Ta5W [P-3m1], at 8 GPa by DFT (PBEsol) → lowest optical phonon at the zone centre (negative if imaginary) 109.2 cm⁻¹
Cs5CuSb2 [R-3m] by DFT (PBEsol) → lowest optical phonon at the zone centre (negative if imaginary) 30.35 cm⁻¹